Calculated properties

Compound; Symmetry; System; Theory; Remark; Result
Li2Mn2CoRhSb2; P-4m2; -; DFT (r2SCAN); the magnetic order is undecided; "maximum magnetic moment on an individual atom 3.84 μB; saturation magnetisation μ_0M_s 0.81 T; absolute value of the spin polarization at E_F 57 %; energetic preference for ferromagnetism over the lowest-lying alternative ordering 1 meV per magnetic atom"
orthorhombic Hf3N4; No. 62; -; DFT (r2SCAN); -; enthalpy of formation -1.87 eV atom⁻¹
MgIn; I41/a; (110) surface; DFT (r2SCAN); -; WF 3.93 eV
monoclinic O4TiV; No. 8; -; hybrid DFT (HSE06); -; V/N 11.2 A^3/atom
Mg3Te2Se; Cc; -; r²SCAN+rVV10; -; "ρ_calc 3.67 g/cm³; formation energy ΔE_cp relative to the most competing phases 18 meV atom⁻¹; cohesion energy 3.35 eV atom⁻¹"
stannite-type CoCu2GeS4; -; -; DFT (r2SCAN); -; enthalpy of formation -0.46 eV atom⁻¹
monoclinic FNbO3Sn (0 0 1); No. 9; -; DFT (r2SCAN); -; surface energy 0.52 J/m2
FeCoP; Pnma; (001) surface; DFT (r2SCAN); -; surface energy 1.98 J/m2
tetragonal O8V6Zr; No. 121; -; r²SCAN+U; -; "ρ_calc 5.32 g/cm³; formation energy ΔE_cp relative to the most competing phases 87 meV atom⁻¹"
triclinic F18Ge2NNaOTi2; No. 1; -; DFT (r2SCAN); -; enthalpy of formation -2.83 eV atom⁻¹
orthorhombic FeGeMnO4; No. 62; -; r²SCAN+U+rVV10; -; "maximum magnetic moment on an individual atom 4.23 μB; saturation magnetisation μ_0M_s 0.00 T; energetic preference for ferromagnetism over the lowest-lying alternative ordering -23.9 meV per magnetic atom"
orthorhombic AgFe5Se2; No. 63; -; r²SCAN+rVV10; -; computed band gap 0.00 eV
monoclinic BiCa2N3Sr; No. 12; -; DFT (r2SCAN); -; "ρ_calc 4.60 g/cm³; formation energy ΔE_cp relative to the most competing phases 34 meV atom⁻¹; cohesion energy 4.06 eV atom⁻¹; DOS at the Fermi level 0.24 per eV per atom"
hexagonal Li2Mo3N6V; No. 193; element: N, hole: whole; r²SCAN, with a whole hole; -; absorption cross-section at the first N K-edge peak with a full core hole 2.332 Mb
monoclinic K3Nb4O24Sr5V4; No. 5; double counting: fixed, bands: pbesol, kelvin: 600; PBEsol+DMFT at 600 K with a fixed double counting; -; DMFT magnetic-ion character of the band-edge states (lesser of the two edge values, 0 if there is no gap or a broad band defines it) 0.00 %
SrMn2Ge; P4/nmm; -; DFT (r2SCAN); -; magnetization M 0.11 μB per atom